crystal; symmetry; system; measured; method; remark; result
cubic tantalum nitride; -; -; TaN (B35 type, P6/mmm): formation enthalpy -59 kcal/mol, or -1.28 eV/atom (298 K); PET-OMat-S (machine-learned potential); -; formation energy -0.89 eV/atom
silicon carbide (SiC); No. 160; -; SiC (hexagonal, P63mc): density 3.17 g/cm³ (single crystal, specific gravity); PBEsol; -; "a-axis lattice constant 3.081 Å; c-axis length 31.04 Å; ρ_calc 3.130 g/cm^3; average nearest-neighbour interatomic distance 1.818 Å"
InAlGa2O6; Cm; -; -; r2SCAN; -; formation energy -2.23 eV/atom
SnGe₃Se₃Te; No. 6; +1.8% [100]/[010] shear strain; -; rev-vdW-DF2; -; "E_strained − E_unstrained 1.072 meV per atom; shearing stress 0.736 GPa"
SnSi2; Fm-3m; -; -; GFN1-xTB (tight binding); -; energy relative to the I4̄m2 phase 666.2 meV per atom
VNbO4; Cmmm; -; -; CHGNet 0.3.0 (machine-learned potential); -; average volume per atom 11.6 Å3/atom
Ga₅AlAs₅P; No. 156; -; -; PBE; -; formation energy -0.36 eV/atom
PdNi₃Ge₂Si₂; No. 6; (100) biaxial strain, ε_∥ = +2.4%, ε_⊥ = 0; -; LDA; doubtful; E_strained − E_unstrained 16.74 meV per atom
Zn₂SnSiO₆; No. 146; +1.12% [0001]/[11̄00] shear strain; -; CHGNet 0.3.0 (machine-learned potential); -; "E_strained − E_unstrained 0.252 meV per atom; shearing stress 0.684 GPa"
ordered Ga₀.₅Al₀.₅P; No. 115; -; -; PBE; without LO-TO splitting; maximum zone-center phonon frequency (no LO-TO splitting) 423 cm⁻¹
Ca₃NiO₄F; No. 140; -; -; r2SCAN; -; net magnetization 0.00 μ_B/atom
Na₂TaNbO₆; No. 146; -3% (0001) biaxial strain; -; SevenNet-0+D3(BJ) (machine-learned potential); without LO-TO splitting; maximum zone-center phonon frequency (no LO-TO splitting) 933 cm⁻¹